Compound  Space group  Case  Method  Remark  Result
the reaction CH3CH2OH* → CH2CH2OH* + H* on Ir(111) precovered with 11.6 F per nm²  -  1.03 nm² cell  harmonic transition-state theory on rev-vdW-DF2  this method missed its lab check on clean surfaces' barriers; any barrier to entering the layer is left out  log10 of the reaction probability per collision from the gas (300 °C, if the layer doesn't block it) 0.0
a-InGaZnO4 (low density, 5.53 g/cc)  -  In atom (with a share of the trapped electrons; neighbours O at 2.11, 2.25 and 2.32 Å; nearest metal Ga at 3.12 Å; 3.23 Å from the defect) at interstitial H (charge -1; as a hydroxyl; nearest metals Ga at 2.3 Å, Ga at 2.4 Å, Ga at 3.0 Å, Ga at 3.0 Å and Ga at 3.1 Å)  r2SCAN ΔSCF  not checked against measurements; a learned potential made the glass; metals trap two of the electrons, and in HSE06 such forms are almost never as stable as charge +1; includes a lasting rearrangement of the glass; without the cell's charged background, about 0.2 eV higher per unit of positive charge  core-level In 3d binding-energy shift (relative to its element's mean in the defect-free film) -0.40 eV
uncoated TiN(100) substrate  -  ordered monolayer of the alkyne C10H18 (R-C≡CH → RCC* + ½ H2, R = octyl), Γ = 3.74 molecules nm⁻², 1/cell  rev-vdW-DF2  not checked against measurements  reaction energy per molecule (from the uncoated surface and the gas, negative if favourable) -0.90 eV; reaction energy per area (from the uncoated surface and the gas, negative if favourable) -3.4 eV/nm²; work function of the uncoated surface 3.20 eV
As_Si in Ti5Si3(0001) (Si/Ti-terminated, site depth 2.6 Å)  -  -  rev-vdW-DF2  -  height of As above the clean surface's top atoms -2.59 Å; displacement of As from the lattice site 0.04 Å; distance from As to the nearest Ti 2.59 Å; distance from As to the nearest Si 3.06 Å; Bader charge of As -1.59 e; largest displacement of a host atom 0.06 Å
Pb-substituted rutile TiO2 (12-f.u. supercell, 1 Pb_Ti, 1 oxygen vacancy)  -  lowest arrangement found, stress-free, space group Pm, the ideal rutile cell's axes a ≤ b, single domain at 0 K and fixed strain  PBEsol  the same calculation in r2SCAN+rVV10 missed its lab check; the rutile cell is partly reconstructed; the rutile cell can't hold a distortion that may lower it; the cell is polar, so this may be a frozen ferroelectric's response; undoped rutile TiO2 comes out much too soft  lowest principal static permittivity 71.6; middle principal static permittivity 88.2; highest principal static permittivity 209
gas-phase reaction Ta(N(CH3)2)5 → TaH(N(CH3)2)4 + CH3NCH2  -  -  optB88-vdW//PBE0-D3(BJ)  the same calculation in ωB97M-V missed its lab check on main-group barriers; the saddle lies below the separated products  activation enthalpy at 298 K (one step) 142.9 kJ/mol
excess K atom in non-crystalline Si4O5N2  -  ε_F = E_g/2, referenced to the VBM  r²SCAN  not checked against measurements; a learned potential made the glass  most stable charge state 1 e
Ru(cyclo[C(CHCH3)CHCHCHCH])(dmpd) adsorbed on Ru(0001)  -  dmpd: 2,4-dimethylpentadienyl  rev-vdW-DF2  -  shortest bond from adsorbate Ru to surface Ru 2.37 Å; shortest bond from adsorbate C to surface Ru 2.13 Å; shortest bond from adsorbate H to surface Ru 1.90 Å; longest Ru-C bond length within the adsorbate 2.32 Å; longest C-C bond length within the adsorbate 1.52 Å; longest C-H bond length within the adsorbate 1.17 Å
*SiBr3Cl → *SiBr2Cl + *Br on C54-TiSi2(111) (Si-terminated)  -  -  harmonic transition-state theory on rev-vdW-DF2  this method missed its lab check on barriers  log10 of the forward rate constant in s⁻¹ (200 °C) 9.0; log10 of the forward rate constant in s⁻¹ (300 °C) 9.6; log10 of the forward rate constant in s⁻¹ (400 °C) 10.1; log10 of the backward rate constant in s⁻¹ (300 °C, per site at unit coverages) 0.2; log10 of the reaction probability per collision from the gas (300 °C) -3.6
a-Al2O3 on a-Si3N4  -  N atom (bonded to 3 Si at 1.69 to 1.71 Å; 1.2 Å into the amorphous Si3N4 from the interface) in a stack  HSE06 ΔSCF  atoms' shifts narrowly missed their lab check; one small model of the interface  core-level N 1s binding-energy shift (relative to the mean line inside the amorphous Si3N4) 0.20 eV
iPrOH adsorbed on bare RuAl(110)  -  intact molecule, surface coverage 1.00 nm^-2  r2SCAN+rVV10  -  deformation energy of the surface 0.04 eV; deformation energy of the adsorbate 0.03 eV; interaction energy of the deformed adsorbate and surface -1.08 eV; nonlocal dispersion term of the adsorption energy -0.32 eV
delta-SnAu  -  geometry optimized at the r²SCAN level  r2SCAN + Boltzmann transport with a constant mean free path  not checked against measurements  transverse orbital magnetoresistance Δρ/ρ (averaged over three axes, with field times mean free path at 100 T nm) 0.80 %; transverse orbital magnetoresistance Δρ/ρ (averaged over three axes, with field times mean free path at 1000 T nm) 29 %; longitudinal orbital magnetoresistance Δρ/ρ (averaged over three axes, with field times mean free path at 100 T nm) 0.40 %; longitudinal orbital magnetoresistance Δρ/ρ (averaged over three axes, with field times mean free path at 1000 T nm) 13 %
gaseous Sn(NEtMe)  -  name: (ethylmethylamido)tin  PBE0-D3(BJ)//ωB97X-D3(BJ)  not checked against measurements  vertical ionization energy 6.31 eV; adiabatic ionization energy 6.11 eV; vertical electron affinity 0.55 eV; adiabatic electron affinity 0.73 eV; anion vertical detachment energy 0.96 eV
reaction of adsorbed H2O with adsorbed O to form 2 adsorbed OH on silicon-terminated Mo3Si(110)  -  -  harmonic transition-state theory on RPBE//rev-vdW-DF2  -  log10 of the backward rate constant in s⁻¹ (300 °C, per site at unit coverages) 6.6
electron-induced heterolytic cleavage ZrF(NH2) → Zr(NH2)⁺ + F⁻ in the gas phase  -  -  ωB97M-V//ωB97X-D3(BJ)  not checked against measurements; a ground state's spin is unsure  thermochemical threshold energy at 0 K 9.32 eV
oxidation of the Si-Si linkage in Si(SiH3)(OH)2-SiH3 (a molecular model of silicon) in aqueous media with H2SO5 as the oxidant  -  3 additional explicit water molecules, 1 M preassociated etchant, single-step oxidation  LC-ωPBE-D3(BJ)/SMD//B3LYP-D4  this method missed its lab check  Gibbs energy of the reactant complex relative to the separated reactants (25 °C) 16.2 kJ/mol; Gibbs energy of the transition state relative to the separated reactants (2 Si-O bonds form, Si-Si breaks, O-O breaks and H transfer, 25 °C) 146.1 kJ/mol; Gibbs energy of the product complex relative to the separated reactants (25 °C) -534.7 kJ/mol
gas-phase reaction Ti(NHtBu)4 → Ti(NH2)(NHtBu)3 + Me2C=CH2  -  -  transition-state theory on r2SCAN-D4//PBE0-D3(BJ)  not checked against measurements  log10 of the high-pressure rate constant in s⁻¹ (200 °C) -14.7; log10 of the high-pressure rate constant in s⁻¹ (300 °C) -9.8; log10 of the high-pressure rate constant in s⁻¹ (400 °C) -6.4
bare NiSi(010), in the setting Pnma, whose b is the shortest axis  -  surface Ni atom (bonded to H and 4 Si; 0.1 Å above the adsorbate-free surface's top heavy atom) beside intact adsorbed SiH3Cl, coverage 0.89 per nm²  RPBE ΔSCF on r2SCAN+rVV10 geometries  its lab check passed, but had no case like this; the thin slab distorts; the surface is metastable, as it has a lower form; partly dissociated, with a bond stretched by over 18%; its calibration, in a metal, may not carry over; at best metastable, as a reacted form is lower  core-level Ni 2p3/2 binding energy (from the Fermi level, calibrated to one measured line) 852.88 eV
aqueous oxidation of the Si-As bond of SiH2(OH)-AsH2 (a cluster model of arsenic-doped silicon) by H2O2  -  microsolvated by 3 additional H2O, c(etchant) = 1 mol/L, oxidation in multiple steps  ωB97M-V/SMD//B3LYP-D4  this method missed its lab check; in ωB97M-V/SMD it lies below a neighboring minimum, so is no barrier from that side  Gibbs energy of the first transition state relative to the separated reactants (Si-O forms and H transfer, 25 °C) 67.7 kJ/mol
CoF* → Co* + F* on Co(0001)  -  -  RPBE//rev-vdW-DF2  -  activation barrier from the adsorbed reactant 0.91 eV
a shorted capacitor of tetragonal (P4mm) BaTiO3 (001) between Rh(001) electrodes  -  17 cation planes thick, ending in TiO2, fcc Rh strained to fit the film, abrupt single-domain model, planes counted from the interface that the polarization points away from  r2SCAN+rVV10  not checked against measurements  mean cation Bader charge in cation plane 7 2.30 e; mean cation Bader charge in cation plane 8 1.56 e; mean cation Bader charge in cation plane 9 2.30 e; mean cation Bader charge in cation plane 10 1.56 e; mean cation Bader charge in cation plane 11 2.30 e; mean cation Bader charge in cation plane 12 1.56 e
gallium nitride  -  tungsten at an interstitial site (W_i), M_tot = 0 μ_B at q = +6, M_tot = 1 μ_B at q = +5, metastable state at q = +5  HISS  the same atoms are lower as another defect; an unsure charge correction; such barriers missed their lab check, and real ones can be far lower  Marcus capture barrier (electron capture at charge +6) 2.26 eV; classical capture barrier from the configuration-coordinate curves (hole capture at charge +5) 0.02 eV; Marcus capture barrier (hole capture at charge +5) 0.01 eV
organosilica glass (SiCOH) with equimolar CH3 and Si (model composition Si22C22O33H66)  -  reaction Si-CH3 + HF → Si-F + CH4 of one molecule with one Si-CH3 bond, a single 1.85 Å bond, picked for its low product energy, between the attacked Si (bound to 3 O, 1 C) and the leaving C (bound to 3 H, 1 Si, angles to the bond 110°, 110°, 113°)  PBE0-D3(BJ) on r2SCAN+rVV10 geometries  not checked against measurements; the glass is a bond-switching model  energy of the molecule beside the bond before it reacts (relative to the free gas and the empty glass) -0.20 eV
interstitial H in a non-crystalline In-Ga-Zn mixed oxide (In:Ga:Zn = 1:3:6 by moles of metal)  -  independent structural model 4 with 154 atoms  r²SCAN  a learned potential made the glass; not checked against measurements  mean energy over all O sites, relative to the most stable form found (charge +1) 0.64 eV; standard deviation of the energy over all O sites (charge +1) 0.35 eV
gas-phase reaction SnMe2(NMe2)2 → SnMe2(NMe2) + NMe2  -  -  a collision-limit estimate on r2SCAN-D4//PBE0-D3(BJ)  not checked against measurements  log10 of an upper bound on the high-pressure rate constant in s⁻¹ (200 °C) -3.8; log10 of an upper bound on the high-pressure rate constant in s⁻¹ (300 °C) 0.3; log10 of an upper bound on the high-pressure rate constant in s⁻¹ (400 °C) 3.2
clean, 2×1-reconstructed (001) face of silicon  -  band of the rock of SiH2 bonded to C and Ge (mixed with the rock of CH3 bonded to Si; one mode per cell) at the reacting site after the step SiH3CH3(g) → SiH2CH3* + H* (at the two atoms of one dimer (bare Si and bare Ge)), simulation cell of 2.4 nm²  r2SCAN+rVV10  the product may have lower forms  harmonic wavenumber 444 cm-1; harmonic wavenumber with D in place of H 334 cm-1
ZrO2:(Mg,Mo) in the polar Pca2₁ phase, on 3.12% and 3.12% of cation sites respectively  -  stress-free, Zr30MgMoO64 SQS supercell, one configuration  LDA  not checked against measurements  mean optical permittivity 5.61
AgCa  No. 63  geometry optimized at the r²SCAN level, axis convention a < c < b  PBEsol + Boltzmann transport with a constant relaxation time  the same calculation in r2SCAN missed its lab check on Hall coefficients for a constant mean free path; a component's sign depends on the scattering that is assumed  ordinary weak-field Hall coefficient at 295 K (negative if electron-like) (field along a) -0.490 ×10⁻¹⁰ m³/C; ordinary weak-field Hall coefficient at 295 K (negative if electron-like) (field along b) -0.327 ×10⁻¹⁰ m³/C; ordinary weak-field Hall coefficient at 295 K (negative if electron-like) (field along c) -0.864 ×10⁻¹⁰ m³/C; ordinary weak-field Hall coefficient at 295 K (negative if electron-like) (averaged over directions) -0.560 ×10⁻¹⁰ m³/C
O vacancy near the interface of monoclinic-phase HfO2(001) on an amorphous SiO2 layer  -  0.8 Å into the monoclinic HfO2 layer from interface 2, 2-fold coordinated by Hf  HSE06  one site in one model; one charge is only metastable; a lower electronic state wasn't relaxed; this method missed its lab check  transition level above valence band of monoclinic HfO2 (-1/-2) 5.91 eV; transition level below conduction band of monoclinic HfO2 (-1/-2) -0.23 eV; transition level above valence band of amorphous SiO2 (-1/-2) 6.52 eV; transition level below conduction band of amorphous SiO2 (-1/-2) 0.95 eV
AlN(0001) with 0.75 ML NH2 + 0.25 ML NH3 on the surface Al atoms  -  reaction N-H* + HfCpCl3 → N-HfCl3* + CpH (HfCpCl3 = trichloro(cyclopentadienyl)hafnium), supercell area of 1.00 nm²  rev-vdW-DF2//r2SCAN+rVV10  not checked against measurements; the polar slab has an unscreened field  reaction energy (from the separated reactants to the adsorbed products) -0.85 eV; reaction energy (from the separated reactants to the separated products) -0.54 eV; desorption energy of the gaseous product 0.31 eV
Mo-site Cr in free-standing 2H-MoTe2 single layer  -  -  r2SCAN+rVV10  -  most stable charge with Fermi level in mid gap 0.00 e
3C-SiC (F-43m) with Ge on 3.12% of the C sites (1.5×10²¹ cm⁻³)  -  periodic array of neutral dopants, at the undoped r2SCAN lattice, no spin-orbit coupling  HSE06 on r2SCAN geometries  not checked against measurements  dopant scattering potential for electrons (rms matrix element times cell volume, between states 1.44 Å⁻¹ apart and 0.00 eV from the band edge) 59 eV Å³